Calculated properties

r2SCAN+rVV10 predicts that a neutral Zn vacancy in ZnO (F-43m) has a net magnetic moment of the vacancy supercell relative to the pristine supercell of 1.79 Bohr magnetons.
DFT (r2SCAN) predicts that a neutral vacant nitrogen site in Ca3B2N4 (R-3m, No. 166) has a net magnetic moment of the vacancy supercell relative to the pristine supercell of 1 Bohr magnetons.
DFT (r2SCAN) gives a neutral vacant bismuth site in Bi5As11O23 (P1, No. 1) a net magnetic moment of the vacancy supercell relative to the pristine supercell of 1 Bohr magnetons.
DFT (r2SCAN) gives a neutral vacant oxygen site in fergusonite lanthanum niobate a net magnetic moment of the vacancy supercell relative to the pristine supercell of 0.00 Bohr magnetons.
DFT (r2SCAN) predicts that a neutral N vacancy in AlB12C6N10 (Amm2) has a net magnetic moment of the vacancy supercell relative to the pristine supercell of 0.99 Bohr magnetons.
DFT (r2SCAN) predicts that a neutral vacant oxygen site in Pb3BiIr4O14 (Pmma, No. 51) has a net magnetic moment of the vacancy supercell relative to the pristine supercell of 0.00 Bohr magnetons.
r2SCAN+U predicts that a neutral vacant oxygen site in CaCo7Al16O32 (P-43m, No. 215) has a net magnetic moment of the vacancy supercell relative to the pristine supercell of 0.00 Bohr magnetons.
r2SCAN+U predicts that a neutral vacant nickel site in Li3NiFeSc3O8 (R-3m, No. 166) has a net magnetic moment of the vacancy supercell relative to the pristine supercell of 4 Bohr magnetons.
DFT (r2SCAN) predicts that a neutral N vacancy in Hf4TaN5 (I4/mmm) has a net magnetic moment of the vacancy supercell relative to the pristine supercell of 0.00 Bohr magnetons.
DFT (r2SCAN) gives a neutral vacant osmium site in Er8Os5Cu3 (P4/mmm, No. 123) (remark: 4f moments left out) a net magnetic moment of the vacancy supercell relative to the pristine supercell of 0.00 Bohr magnetons.
DFT (r2SCAN) predicts that a neutral vacant nitrogen site in Pr5Th3N8 (R-3m, No. 166) (remark: 4f moments left out) has a net magnetic moment of the vacancy supercell relative to the pristine supercell of 0.00 Bohr magnetons.
DFT (r2SCAN) predicts that a neutral vacant oxygen site in Ba3Sb2O8 (R-3m, No. 166) has a net magnetic moment of the vacancy supercell relative to the pristine supercell of 0.00 Bohr magnetons.
DFT (r2SCAN) gives a neutral V vacancy in CrVS3 (P21/m) a net magnetic moment of the vacancy supercell relative to the pristine supercell of 5 Bohr magnetons.
r2SCAN+U predicts that a neutral O vacancy in LiCrSiO4 (Pnma) has a net magnetic moment of the vacancy supercell relative to the pristine supercell of 0.00 Bohr magnetons.
r2SCAN+rVV10 predicts that a neutral vacant copper site in Cs2CuVTe4 (Fddd, No. 70) has a net magnetic moment of the vacancy supercell relative to the pristine supercell of 0.00 Bohr magnetons.
r2SCAN+rVV10 predicts that a neutral vacant chlorine site in Ba2Zr6BCl17 (I4/m, No. 87) has a net magnetic moment of the vacancy supercell relative to the pristine supercell of 0.97 Bohr magnetons.
DFT (r2SCAN) gives a neutral N vacancy in Si9O4N6 (Cm) (remark: unsure) a net magnetic moment of the vacancy supercell relative to the pristine supercell of 0.00 Bohr magnetons.
DFT (r2SCAN) predicts that a neutral vacant oxygen site in Ag7Zr4O12 (P31m, No. 157) has a net magnetic moment of the vacancy supercell relative to the pristine supercell of 0.00 Bohr magnetons.
DFT (r2SCAN) gives a neutral vacant oxygen site in RbRu2O6 (Fd-3m, No. 227) a net magnetic moment of the vacancy supercell relative to the pristine supercell of 0.00 Bohr magnetons.
DFT (r2SCAN) gives a neutral vacant zirconium site in Zr4Pd3CuPb4 (P-43m, No. 215) a net magnetic moment of the vacancy supercell relative to the pristine supercell of 0.00 Bohr magnetons.
DFT (r2SCAN) predicts that a neutral vacant platinum site in Ba3Pt7Au8 (P-62m, No. 189) has a net magnetic moment of the vacancy supercell relative to the pristine supercell of 0.00 Bohr magnetons.
DFT (r2SCAN) gives a neutral vacant oxygen site in Bi3Ni3O11 (Pn-3, No. 201) a net magnetic moment of the vacancy supercell relative to the pristine supercell of -1.3 Bohr magnetons.
DFT (r2SCAN) predicts that a neutral N vacancy in HfTi2Sn3B2O9N2 (P3) has a net magnetic moment of the vacancy supercell relative to the pristine supercell of 1 Bohr magnetons.
r2SCAN+rVV10 gives a neutral vacant barium site in Ba2PdO3 (Immm, No. 71) a net magnetic moment of the vacancy supercell relative to the pristine supercell of 0.00 Bohr magnetons.
r2SCAN+rVV10 gives a neutral vacant selenium site in Ca2TeSe (R-3m, No. 166) a net magnetic moment of the vacancy supercell relative to the pristine supercell of 0.00 Bohr magnetons.
r2SCAN+rVV10 gives a neutral vacant sulfur site in Ir3OsSb3Te2S3 (R3, No. 146) a net magnetic moment of the vacancy supercell relative to the pristine supercell of 0.00 Bohr magnetons.
DFT (r2SCAN) predicts that a neutral Lu vacancy in LuMoO3 (Pnma) has a net magnetic moment of the vacancy supercell relative to the pristine supercell of 1 Bohr magnetons.
r2SCAN+rVV10 gives a neutral vacant chlorine site in NaSr2NiCl3 (P4/mmm, No. 123) a net magnetic moment of the vacancy supercell relative to the pristine supercell of 1 Bohr magnetons.
DFT (r2SCAN) gives a neutral vacant oxygen site in VSbO5 (C2/c, No. 15) a net magnetic moment of the vacancy supercell relative to the pristine supercell of 0.00 Bohr magnetons.
r2SCAN+U gives a neutral vacant silicon site in Na2Ca6Mn8H3Si15BO45 (P1, No. 1) a net magnetic moment of the vacancy supercell relative to the pristine supercell of 2 Bohr magnetons.
r2SCAN+rVV10 gives a neutral vacant sulfur site in Ca3CdS4 (Pm-3m, No. 221) a net magnetic moment of the vacancy supercell relative to the pristine supercell of 0.00 Bohr magnetons.
r2SCAN+rVV10 predicts that a neutral vacant antimony site in LiSbTe2 (P-3m1, No. 164) has a net magnetic moment of the vacancy supercell relative to the pristine supercell of 0.00 Bohr magnetons.